Calculated properties

compound	symmetry	system	theory	remark	A_iso(¹⁷⁷Hf) [MHz]	axial part (A∥ − A_iso)/2 of the ¹⁷⁷Hf hyperfine tensor [MHz]
polar orthorhombic HfO₂	Pca2₁	La_Hf-Ta_Hf, charge -1, spin 1/2, about C1 symmetry, nucleus: Hf with 7 O at 2.04 to 2.24 Å, 3.51 Å from the atom with the most spin	r²SCAN on HSE06 geometries	hardly checked against measurements for such a metal; the electron may be partly the host's own; the isotropic part lacks core polarization	18.9	0.64